Simulation summary

a-InGaZnO (In:Ga:Zn = 5:1:6), Zn atom (bonded to 4 O; 2.62 Å from the defect) at an O vacancy (charge +2; the missing O was bonded to 1 In, 1 Ga and 2 Zn; nearest metals In at 2.2 Å, Zn at 2.6 Å, Zn at 2.8 Å, Ga at 2.9 Å and Zn at 3.0 Å); DFT (r2SCAN) (remark: such values missed their lab check; a learned potential made the glass; the structure isn't a minimum in HSE06); zinc-67 quadrupolar coupling C_Q 39.9 MHz; quadrupolar asymmetry parameter ηQ 0.68
one Al atom on free-standing pristine monolayer h-BN, where it lands, in a periodic sheet of 72 atoms; HSE06+rVV10 on r²SCAN+rVV10 geometries; highest occupied molecular orbital (HOMO) energy with respect to the vacuum on the atom's side of the sheet -3.33 eV; LUMO energy relative to the vacuum level on the atom's side -2.25 eV
the Al vacancy on Al-terminated Cmmm Al2Ti(001), ideal cut, lowest-energy termination, with the a axis shorter than b; PBEsol + transition-state theory with r²SCAN vibrations (remark: the same calculation in r2SCAN missed its lab check on pure metals' adatoms; this ideal face wouldn't be stable in equilibrium); log₁₀(D⊥ / cm² s⁻¹) of the defect at 300 °C, perpendicular to [100] -6.9; log10(δD_s / cm³ s⁻¹) at 100 °C across [100], stoichiometric crystal -26.7; log10(δD_s / cm³ s⁻¹) at 300 °C across [100], stoichiometric crystal -20.5; log10(δD_s / cm³ s⁻¹) at 400 °C across [100], stoichiometric crystal -18.8
methylated silica glass (SiCOH) with equal numbers of methyl groups and Si atoms (simulation cell Si22C22O33H66), one HCl molecule, lowest-energy solute site in one amorphous cell, centred 2.17 Å from the nearest atom of the solute-free host, minimum solute–host separation r(H–O) = 1.88 Å; rev-vdW-DF2 on r²SCAN+rVV10 geometries (remark: not checked against measurements; the glass is a bond-switching model); incorporation energy relative to the isolated gas species (negative if bound) -0.33 eV